| compound | space group | method | remark | static dielectric constant | measured |
|---|---|---|---|---|---|
| calcite-type MgCO3 | - | DFT-PBEsol | - | 6.8 | static permittivity 8.1 (291 K, at 0.2 MHz) |
| PbLiSeF | P4/nmm | DFT-PBEsol | - | 51.1 | - |
| LiGeBiS3 | P3m1 | DFT-PBEsol | doubtful | 95.1 | - |
| ZrGe2Si3N8 | Cc | DFT-PBEsol | - | 10.1 | - |